Calculated properties

| formula | space group | case | method | result |
|---|---|---|---|---|
| BeB$_{2}$O$_{4}$ | Cc | - | r2SCAN | mean linear thermal expansion coefficient at room temperature within the full quasi-harmonic approximation (r2SCAN) 3.0 ×10⁻⁶ K⁻¹; degree of cancellation of the positive thermal expansivity contribution by negative-γ phonon modes at room temperature (r2SCAN meta-GGA) 0.00 % |
| BiIrO$_{3}$ | Pn-3 | - | r2SCAN+rVV10 | formation energy per atom -0.9 eV per atom |
| Zn2Ti3O8 | Cmce | - | r2SCAN | formation energy per atom -2.7 eV per atom |
| AgHf$_{2}$O$_{3}$(BO$_{3}$) | P2$_{1}$/c | - | HSE06 | net magnetization 0.0 Bohr magnetons per atom |
| FeAl$_{2}$Sb$_{3}$ | P3m1 | - | r2SCAN | maximum magnetic moment on an individual atom 3.41 Bohr magnetons; net magnetization 0.00 T; FM stabilisation energy against the most favourable competing order -195 meV per magnetic atom |
| Lu2RuO5 | P42/m | - | r2SCAN | average volume per atom 13 Å3/atom |
| FePd$_{6}$Au | P4/mmm | (100) surface plane | r2SCAN | E$_{surf}$ 1.7 J/m^2 |
| LaAuS | Pnma | - | r2SCAN+rVV10 | average volume per atom 25 Å3/atom |